MgZnO$_{2}$:Hf (space group Pmc2₁) with Hf substituting 12.5% of Mg, [Hf_Mg] = 2.6×10²¹ cm⁻³, ordered alloy, periodic array of neutral dopants, at the undoped r2SCAN lattice, a competing form, site symmetry m; r²SCAN (remark: not checked against measurements); energy relative to the preferred form with site symmetry m 0.30 eV; average distance from Hf to its nearest neighbors 1.961 angstrom; minimum nearest-neighbor bond length d$_{min}$ of Hf 1.959 angstrom; max. Hf NN distance 1.962 angstrom; distance of Hf from the ideal lattice position 0.09 angstrom